Calculated properties

Calculations on Ag3Ni12Co (P4/mmm) with DFT (r2SCAN) (remark: doubtful: it includes the strain energy of another functional's geometry) yield an enthalpy of formation of 0.2 eV atom⁻¹.